r2SCAN+rVV10 predicts that AsSbSeTe2 [Cm] has a theoretical direct band gap of 0.194 eV.